ordered Hf0.5Zr0.5O2 (space group Pc, #7), W(Hf)–V(Hf) complex, polar orthorhombic phase, Hf and Zr in alternate (001) planes, charge -1, spin 1/2, about C1 symmetry, nucleus: Zr with 7 O at 2.03 to 2.30 Å, 4.17 Å from the atom with the most spin / DD-PBE0 on HSE06 geometries (remark: this charge is never the stable one) / ⁹¹Zr quadrupole coupling constant C_Q 22.6 MHz / spin density integrated over the atom's Voronoi cell 0.007 electrons
monoclinic ZrO2 (space group P2_1/c, #14), Ga(Zr)–Sc(Zr) complex, charge -1, spin 1/2, about C1 symmetry, nucleus: Zr with 7 O at 2.05 to 2.29 Å, 4.75 Å from the atom with the most spin / DD-PBE0 on HSE06 geometries (remark: this charge is never the stable one) / ⁹¹Zr quadrupole coupling constant C_Q -27.8 MHz / spin density integrated over the atom's Voronoi cell 0.001 electrons
zircon-type ZrSiO4, V(O), charge +1, spin 1/2, about Cs symmetry, nucleus: Zr with 8 O at 2.11 to 2.29 Å, 3.66 Å from the atom with the most spin / DFT-HSE06 (remark: this charge is never the stable one) / ⁹¹Zr quadrupole coupling constant C_Q 22.4 MHz / η 0.51 / spin density integrated over the atom's Voronoi cell 0.010 electrons / s contribution to the site's PAW-sphere spin magnetisation 0.003 electrons / l = 1 component of the spin population in the atom's PAW sphere 0.001 electrons / d-orbital spin population in the atom's PAW sphere 0.006 electrons
alpha-Al2O3 (space group R-3c, #167), Y(Al)–Zr(Al) complex, charge 0, spin 1/2, about C3 symmetry, nucleus: Zr with 6 O at 2.05 to 2.16 Å, part of the defect and with the most spin / r²SCAN on HSE06 geometries (remark: not checked against measurements) / ⁹¹Zr quadrupole coupling constant C_Q -0.55 MHz
monoclinic HfO2 (space group P21/c), Al on Hf's site next to Zr on Hf's site, charge 0, spin 1/2, about C1 symmetry, nucleus: Zr with 7 O at 2.05 to 2.42 Å, part of the defect, 4.75 Å from the atom with the most spin / DFT-HSE06 (remark: a lower, rearranged state exists) / ⁹¹Zr quadrupole coupling constant C_Q -37.7 MHz / η 0.12 / spin density integrated over the atom's Voronoi cell 0.000 electrons